Calculated properties

crystal, space group, case, functional, remark, result, experiment
CoHfSi, F-43m, "Zr_Hf defect, 1-in-8 replacement", DFT-PBEsol, -, unit-cell parameter a 5.725 Å; avg. dopant–NN distance (4 neighbors) 2.485 Å; volume change per atom 0.169 %, -
PdPtSi2(010) slab, Pmn2_1, 11.1-Å-thick slab, DFT-r2SCAN, -, E_vac − EF 4.9 eV, -
InAlAsSb, R3m, "(11-20) surface, 8.8 Å film", DFT-PBEsol, -, electron affinity 3.9 eV, -
Al2Ga3P5(11-20) slab, R3m, 3.9-Å-thick slab, DFT-PBEsol, -, computed min. direct gap 2.078 eV, -
ilmenite cadmium metastannate, R-3, -, DFT-PBEsol, -, computed bandgap energy 1.1 eV, band gap 3.07 eV (ilmenite)
trigonal selenium, P3_221, -, DFT (LDA), -, computed largest energy gap near the Fermi level 0.342 eV; computed occupied-unoccupied gap 0.342 eV, band gap 1.8 eV (298 K)
AgAu(10-10) slab, R-3m, 5.9-Å-thick slab, DFT-PBE, -, nearest-neighbor distance averaged over all atoms 2.840 Å; geometric slab thickness excluding atomic radii 4.931 Å; smallest interatomic separation 2.826 Å, -
half-Heusler NiHfSi, -, -, PET-OMat-S (machine-learned potential), -, heat of formation -0.8 eV atom⁻¹, -
rhombohedral boron carbide, -, "V_C^{0} defect (2-fold site), 30-site supercell", HSE06@PBE, -, computed occupied-unoccupied gap 1.219 eV, -
Fe2STe, -, 2D sheet, WC, doubtful, average DOS within approximately ±0.4 eV of the Fermi level 0.764 states/eV per atom, -
PtSnS4, P-3m1, -, PBE0, -, computed largest energy gap near the Fermi level 2.284 eV; computed occupied-unoccupied gap 2.284 eV, -
YBi2O4Br, P4/mmm, "S substituting for Br, 1 in 4", MACE-MPA-0 (machine-learned potential), -, substitution energy 2.2 eV, -
magnesium chromate(110) slab, I4_1/amd, 7.0-Å-thick slab, DFT-PBEsol, doubtful, E_vac − E_VBM 7.6 eV, -
NbTaS4, P-6m2, "Nb_Ta^{0} defect, 24-site supercell", rVV10, "doubtful: the cells may differ in a second way, such as a distortion that only some of them made, so their differences needn't come from the stated change", average DOS within approximately ±0.4 eV of the Fermi level 0.648 states/eV per atom, -
Al2Ga5InAs8, Pm, -, HSE06@PBE, -, computed bandgap energy 1.3 eV, -
Pt2Mo-type Ni2V(001) slab, Immm, 11.3-Å-thick slab, DFT (LDA), -, E_vac − EF 5.1 eV, -
Mo2SSe3, P2/m, "2D sheet, 2-layer stack", PBE+D3(BJ), -, energy of cleavage 0.6 J/m², -
GeSi3, P3m1, "In substituting for Si (site 8 of 12), 1 in 48", DFT-PBEsol, "doubtful: the moment doesn't fit the electron count, so bands are partly filled on this k-mesh", cell spin magnetic moment 0.543 μ_B; max. atomic spin moment ms 0.035 μ_B, -
Sn2Cu3Mn3, Amm2, -, DFT-PBE, -, heat of formation 0.1 eV atom⁻¹, -
Ca4Al6O12S, I-43m, "neutral Al vacancy, 46-atom cell", DFT-PBE, -, average outward breathing displacement of the defect's nearest neighbours 0.084 Å; largest displacement of a host atom 0.561 Å, -
Zn4SeS2Te, Amm2, -, optB88-vdW, -, electron effective mass m* 0.11 m0, -
clausthalite (lead(II) selenide), -, "(001) face, 9.2-Å-thick slab", DFT-PBE, -, electron affinity 3.5 eV, PbSe (Fm-3m): electron affinity 4.2 eV
Y3NbO7, Cmcm, -, SevenNet-0 (machine-learned potential), -, V/N 13 Å3/atom, -
ilmenite potassium metaantimonate(11-20) slab, -, 11.0-Å-thick slab, MACE-MPA-0 (machine-learned potential), -, surface formation energy 0.6 J/m², -